Calculated properties

ordered Mg0.4Cd0.2Hg0.4S0.4Te0.6 (Cm, monoclinic) by LDA → V/N 29 Å³/atom